S in the symmetric tilt Σ3(111)/[1-10] GB of fcc Rh (solute swapped for a Rh atom 1.8 Å from the plane of the boundary, one per 0.75 nm² of boundary area) was studied in DFT (r2SCAN) (remark: this method missed its lab check), where its energy change on moving the solute from a substitutional site in bulk Rh to the segregation site equals -0.04 eV.